Calculated properties

HSE06 run on AlFeRu₂ (space group Fm3̄m, #225), -1.6% equibiaxial strain in (110) (remark: not the ground state) finished: total magnetic moment per atom = 0.8 μB/atom
r²SCAN run on Mn2BiSb3 (space group Fmm2) finished: total magnetic moment per atom = 1.2 μB/atom
r²SCAN run on Mn₂NpSi₂ (space group P4/mmm, #123) finished: total magnetic moment per atom = 1.0 μB/atom
M06-SX run on MoCs₂I₆ (space group P3̄m1, #164) finished: total magnetic moment per atom = 0.2 μB/atom
HSE06 run on Ni₅AuPt₄ (space group P4/mmm, #123) finished: total magnetic moment per atom = 0.7 μB/atom
HSE06 run on GdCu2 (space group Imma), +3% biaxial strain in the (001) plane finished: total magnetic moment per atom = 2.5 μB/atom
r²SCAN run on Ir₄Fe₁₁Mn (space group Pm3̄m, #221), -0.8% equibiaxial strain in (001) finished: total magnetic moment per atom = 2.4 μB/atom
GGA-PBEsol run on PbCoSc₂ (space group P4/mmm, #123) (remark: doubtful) finished: total magnetic moment per atom = 0.1 μB/atom